{"formula": "amorphous 2:3:1 indium-gallium-zinc oxide", "case": "Ga atom (with a share of the trapped electrons; neighbours O at 1.84, 1.88 and 1.89 Å; nearest metal In at 2.63 Å; 4.05 Å from the defect) at interstitial H (charge -1; as a hydroxyl; nearest metals Zn at 2.3 Å, Zn at 2.4 Å, Ga at 2.5 Å, Ga at 2.6 Å and Zn at 2.7 Å)", "xc": "LAK on r²SCAN geometries", "remark": "such values missed their lab check; a learned potential made the glass; metals trap two of the electrons, and in HSE06 such forms are almost never as stable as charge +1", "⁷¹Ga quadrupole coupling C_Q (eQV_zz/h) [MHz]": -15.8, "η_Q": 0.12}